{"compound": "Hf1 O2", "space_group": "Pca2_1", "system": "v_O-La_Hf associate, charge 0, spin 1/2, on the O site with 3 Hf at a mean 2.10 Å, about C1 symmetry, nucleus: Hf with 6 O at 2.04 to 2.20 Å, with the most spin", "method": "r2SCAN on HSE06 geometries", "remark": "hardly checked against measurements for such a metal; the electron may be partly the host's own; the orbital term is left out, and may be large; the isotropic part lacks core polarization", "isotropic component of the ¹⁷⁷Hf hyperfine tensor [MHz]": 168, "axial part (A∥ − A_iso)/2 of the ¹⁷⁷Hf hyperfine tensor [MHz]": 11.3}